* monoclinic Al2GaN2P in Cm: revM06 calculated band-gap energy 2.25 eV
* orthorhombic CdAg2GeSe2Te2(110) surface in Fmm2, film thickness 15.3 Å: LDA calculated band-gap energy 0.72 eV
* ZnKP, (11-20) film, ~8 Å thick, outermost K replaced by Na: N12 calculated band-gap energy 1.63 eV
* monoclinic InAlCr2Se6 in Cm: rev-vdW-DF2 calculated band-gap energy 0.40 eV
* tetragonal PbPd2Ce2(100) surface in P4/mbm, film thickness 7.8 Å: HSE06 calculated band-gap energy 0.00 eV
* monoclinic Mo6TaTi2(100) surface in C2/m, film thickness 7.7 Å: HSE06 calculated band-gap energy 0.00 eV
* monoclinic PbTl2HgBr4 in C2/m: DD-r2SCANH calculated band-gap energy 2.96 eV
* Ba5AuAg4 in P4/mmm, (110) surface, 8.5 Å film: HISS calculated band-gap energy 0.00 eV
* triclinic Al2Ni4Si5Ge in P1: HSEsol+SOC calculated band-gap energy 0.00 eV
* Cs2RhF4Cl2 in I4/mmm, (100) surface, 6.9 Å film: PBEsol+DMFT calculated band-gap energy 0.52 eV
* AlPd8, (001) film, thickness t ≈ 8 Å: PBEsol calculated band-gap energy 0.00 eV
* tetragonal ZnHg3Se4 in I-42m: HSE06 calculated band-gap energy 0.35 eV
* triclinic TiCsSeS2(100) surface in P-1, film thickness 5.4 Å: HSE06 calculated band-gap energy 2.22 eV
* BiAu, (10-10) film, thickness t ≈ 12 Å: HSE06 calculated band-gap energy 0.00 eV
* Ti5WZn2 in I4/mmm, (100) surface, 11.3 Å film: BLYP calculated band-gap energy 0.00 eV
* EuHg3, (0001) film, about 8 Å thick: HSE06 (remark: not the ground state) calculated band-gap energy 0.00 eV
* ZrOsAs in P-62m, (10-10) surface, 17.0 Å film: rev-vdW-DF2 calculated band-gap energy 0.00 eV; vs experimental value: bulk ZrOsAs (C22 (Fe2P type), P-62m): band gap 0 eV (a metal, no gap)
* Mg5ZnS5Se in R3: SOGGA11-X calculated band-gap energy 5.98 eV
* monoclinic GaAgOS(001) surface in P21/c, film thickness 8.7 Å: HISS calculated band-gap energy 3.37 eV
* trigonal Al2CuRu3(10-10) surface in P-3m1, film thickness 3.6 Å: HSE12s calculated band-gap energy 0.00 eV
* MgO in P63mc, (10-10) surface, 11.3 Å film: HSE06 calculated band-gap energy 3.36 eV; vs experimental value: bulk MgO (phase not stated): band gap 7.8 eV (bulk value, approximate)
* rhombohedral ZnAgPdBa(11-20) surface in R3m, film thickness 6.7 Å: HSE06 calculated band-gap energy 0.00 eV
* Cd3S2Te in Imm2, (100) surface, 6.4 Å film: PBEsol+D3(BJ) calculated band-gap energy 1.67 eV
* tetragonal Ga2NiRhSr(100) surface in I-4m2, film thickness 8.2 Å: HSE06 calculated band-gap energy 0.00 eV